Calculated properties

At the r2SCAN meta-GGA level, the (131) surface plane of Mg2 Pd3 Y3 [Cmcm] shows a workfunction of 3.56 eV.

According to r2SCAN meta-GGA, the (201) surface plane of N2 Ta1 Zr3 [Cmcm] has a workfunction of 3.07 eV.